Hf2TiZn (P4/mmm)
functional: r2SCAN
imaginary part of the dielectric constant due to interband transitions at 3 eV: 16
imaginary part of the dielectric constant due to interband transitions at 5 eV: 8.0

Mg3Zn3Ga8 (Immm)
functional: r2SCAN
imaginary part of the dielectric constant due to interband transitions at 0.5 eV: 125
imaginary part of the dielectric constant due to interband transitions at 0.75 eV: 80
imaginary part of the dielectric constant due to interband transitions at 1 eV: 64
imaginary part of the dielectric constant due to interband transitions at 1.25 eV: 52
imaginary part of the dielectric constant due to interband transitions at 1.5 eV: 49
imaginary part of the dielectric constant due to interband transitions at 2 eV: 38

Sr3Zn4Sn4 (Immm)
functional: r2SCAN
imaginary part of the dielectric constant due to interband transitions at 0.5 eV: 45
imaginary part of the dielectric constant due to interband transitions at 0.75 eV: 30
imaginary part of the dielectric constant due to interband transitions at 1 eV: 23
imaginary part of the dielectric constant due to interband transitions at 1.25 eV: 14
imaginary part of the dielectric constant due to interband transitions at 1.5 eV: 16
imaginary part of the dielectric constant due to interband transitions at 2 eV: 16

LaPdP (I4_1md)
functional: r2SCAN
imaginary part of the dielectric constant due to interband transitions at 0.5 eV: 8.1
imaginary part of the dielectric constant due to interband transitions at 0.75 eV: 8.1
imaginary part of the dielectric constant due to interband transitions at 1 eV: 10
imaginary part of the dielectric constant due to interband transitions at 1.25 eV: 20
imaginary part of the dielectric constant due to interband transitions at 1.5 eV: 24
imaginary part of the dielectric constant due to interband transitions at 2 eV: 14